Simulation summary

Compound & System & Theory & Remark & Unrelaxed removal energy of neutral Hf (all atoms fixed) [eV] \\
\hline
aminated monoclinic HfO2(001) with 3.8 bridging NH2 and 3.8 bridging OH per nm² & recoil ejection of Hf from the surface, Hf kicked along the outward surface normal, bonded by 5 Hf-O and 1 Hf-N bonds, 2.15 Å beneath the topmost atom, 1.06 nm² supercell, T = 0 K & HSE06 on r²SCAN geometries & not checked against measurements & 23.66 \\